Formula; Case; Theory; Remark; Result
amorphous Ga-Zn oxide (Ga:Zn = 1:1); "Zn atom (with a share of the trapped electrons; neighbours O at 1.96, 2.08 and 2.09 Å; nearest metal Zn at 2.39 Å; 1.78 Å from the defect) at an O vacancy holding one H (charge -1; as H on metal; the missing O was bonded to 1 Ga and 3 Zn; nearest metals Zn at 1.7 Å, Ga at 1.7 Å, Zn at 1.8 Å, Zn at 2.1 Å and Zn at 3.7 Å)"; LAK ΔSCF on r2SCAN geometries; "not checked against measurements; a learned potential made the glass; it may ionize in a larger cell; metals trap two of the electrons; without the cell's charged background, about 0.2 eV higher per unit of positive charge"; ΔE_B(Zn 2p) with respect to the pristine-film Zn average -0.72 eV
a-In-Zn-O (cation ratio In:Zn = 1:2); "Zn atom (neighbours O at 1.95, 2.03, 2.03 and 2.09 Å; nearest metal Zn at 2.86 Å; 3.27 Å from the defect) at an O vacancy (charge +2; the missing O was bonded to 1 In and 3 Zn; nearest metals Zn at 1.6 Å, Zn at 2.2 Å, Zn at 2.2 Å, In at 3.2 Å and In at 3.3 Å)"; LAK ΔSCF on r2SCAN geometries; "not checked against measurements; a learned potential made the glass; includes a lasting rearrangement of the glass; without the cell's charged background, about 0.2 eV higher per unit of positive charge"; ΔE_B(Zn 2p) with respect to the pristine-film Zn average 0.38 eV
amorphous 2:1:3 indium-gallium-zinc oxide; "Zn atom (neighbours O at 1.91, 1.96, 2.02 and 2.11 Å; nearest metal Zn at 2.77 Å; 2.35 Å from the defect) at interstitial H (charge +1; as a hydroxyl; nearest metals Zn at 2.2 Å, Zn at 2.4 Å, Zn at 2.4 Å, Zn at 2.5 Å and Zn at 3.2 Å)"; r2SCAN ΔSCF; "not checked against measurements; a learned potential made the glass; includes a lasting rearrangement of the glass; without the cell's charged background, about 0.2 eV higher per unit of positive charge"; ΔE_B(Zn 2p) with respect to the pristine-film Zn average 0.39 eV
a-Ga-Zn-O (cation ratio Ga:Zn = 1:5); "Zn atom (neighbours O at 1.94, 1.98 and 2.03 Å; H at 1.68 Å; nearest metal Zn at 2.90 Å; 1.68 Å from the defect) at an O vacancy holding two H (charge 0; as two H on metals; the missing O was bonded to 4 Zn; nearest metals Zn at 2.0 Å, Zn at 2.1 Å, Zn at 2.4 Å, Zn at 2.8 Å and Zn at 2.9 Å)"; HSE06 ΔSCF on r2SCAN geometries; "not checked against measurements; a learned potential made the glass; includes a lasting rearrangement of the glass"; ΔE_B(Zn 2p) with respect to the pristine-film Zn average 0.70 eV
amorphous 2:1:2 indium-gallium-zinc oxide; "Zn atom (neighbours O at 1.92, 1.96, 1.98 and 2.04 Å; nearest metal Ga at 3.25 Å; 3.1 Å from the defect) at interstitial H (charge +1; as a hydroxyl; nearest metals Zn at 2.4 Å, In at 2.7 Å, In at 2.7 Å, In at 2.8 Å and Zn at 2.9 Å)"; HSE06 ΔSCF on r2SCAN geometries; "not checked against measurements; a learned potential made the glass; without the cell's charged background, about 0.2 eV higher per unit of positive charge"; ΔE_B(Zn 2p) with respect to the pristine-film Zn average -0.72 eV
amorphous In-Ga-Zn oxide (In:Ga:Zn = 1:2:1); random atom, defect-free; LAK ΔSCF on r2SCAN geometries; "not checked against measurements; a learned potential made the glass"; "mean Zn 2p core-level binding-energy shift over 16 sites (relative to the Zn mean in the defect-free film) -0.03 eV; shift in Zn 2p core-electron binding energy (ΔCEBE) from the Zn average of the film without defects, minimum of 16 sites -0.48 eV; E_b(Zn 2p, highest of 16 sites) − E_b(Zn 2p, defect-free film mean) 0.63 eV; Zn 2p ΔBE spread (1σ over 16 sites) 0.29 eV; mean Zn 2p core-level binding-energy shift over the 12 sites bonded to 4 O (relative to the Zn mean in the defect-free film) 0.02 eV; mean Zn 2p core-level binding-energy shift over the 3 sites bonded to 5 O (relative to the Zn mean in the defect-free film) -0.25 eV"
a-Ga-Zn-O (cation ratio Ga:Zn = 1:2); "Zn atom (neighbours O at 1.92, 1.99, 2.06 and 2.27 Å; nearest metal Ga at 2.84 Å; 2.79 Å from the defect) at interstitial H (charge +1; as a hydroxyl; nearest metals Zn at 2.3 Å, Zn at 2.5 Å, Ga at 2.6 Å, Zn at 2.8 Å and Ga at 2.9 Å)"; HSE06 ΔSCF on r2SCAN geometries; "not checked against measurements; a learned potential made the glass; includes a lasting rearrangement of the glass; without the cell's charged background, about 0.2 eV higher per unit of positive charge"; ΔE_B(Zn 2p) with respect to the pristine-film Zn average 0.47 eV
a-In-Zn-O (cation ratio In:Zn = 1:5); "Zn atom (with a share of the trapped electrons; neighbours O at 1.92 and 1.98 Å; nearest metal Zn at 2.49 Å; 3.0 Å from the defect) at interstitial H (charge -1; as a hydroxyl; nearest metals Zn at 2.4 Å, Zn at 2.4 Å, Zn at 2.4 Å, Zn at 2.6 Å and Zn at 2.7 Å)"; r2SCAN ΔSCF; "not checked against measurements; a learned potential made the glass; metals trap two of the electrons, and in HSE06 such forms are almost never as stable as charge +1; includes a lasting rearrangement of the glass; without the cell's charged background, about 0.2 eV higher per unit of positive charge"; ΔE_B(Zn 2p) with respect to the pristine-film Zn average 0.73 eV
amorphous 1:1:2 indium-gallium-zinc oxide; "Zn atom (neighbours O at 1.88, 2.06 and 2.07 Å; H at 1.61 Å; nearest metal Zn at 2.76 Å; 1.61 Å from the defect) at an O vacancy holding two H (charge 0; as two H on metals; the missing O was bonded to 1 In, 1 Ga and 2 Zn; nearest metals In at 2.1 Å, Zn at 2.1 Å, Zn at 2.1 Å, Ga at 2.5 Å and Zn at 3.4 Å)"; LAK ΔSCF on r2SCAN geometries; "not checked against measurements; a learned potential made the glass"; ΔE_B(Zn 2p) with respect to the pristine-film Zn average 0.17 eV
amorphous 1:3:6 indium-gallium-zinc oxide; "Zn atom (neighbours O at 1.86 and 1.86 Å; H at 1.58 Å; nearest metal Zn at 2.99 Å; 1.58 Å from the defect) at an O vacancy holding one H (charge +1; as H on metal; the missing O was bonded to 1 Ga and 3 Zn; nearest metals Zn at 1.7 Å, Zn at 2.1 Å, Ga at 2.7 Å, Zn at 2.7 Å and Ga at 3.5 Å)"; r2SCAN ΔSCF; "not checked against measurements; a learned potential made the glass; without the cell's charged background, about 0.2 eV higher per unit of positive charge"; ΔE_B(Zn 2p) with respect to the pristine-film Zn average 0.69 eV